Computed values

clean Ru(0001), surface Ru atom (bonded to 9 Ru, and to O of the adsorbate; level with the adsorbate-free surface's top heavy atom) beside intact adsorbed H2O, coverage 0.99 per nm²
functional: RPBE ΔSCF on r²SCAN+rVV10 geometries
Ru 3d5/2 XPS peak position on a Fermi-referenced binding-energy scale calibrated with one measured line: 279.82 eV
ruthenium 3d5/2 core-electron binding energy shift (ΔCEBE) from the same level in the substrate: -0.18 eV

bare RuAl(110) surface, surface Ru atom (bonded to 6 Al and 4 Ru, and to Cl of the adsorbate; 0.1 Å above the adsorbate-free surface's top heavy atom) beside intact adsorbed SiH3Cl, coverage 1.00 per nm²
functional: r²SCAN ΔSCF on r²SCAN+rVV10 geometries
remark: its lab check passed, but had no case like this; its calibration, in a metal, may not carry over; at best metastable, as a reacted form is lower
Ru 3d5/2 XPS peak position on a Fermi-referenced binding-energy scale calibrated with one measured line: 278.72 eV